Zn₂In₂S₅ [#164]
functional: r2SCAN+rVV10
heat of formation: -0.72 eV/atom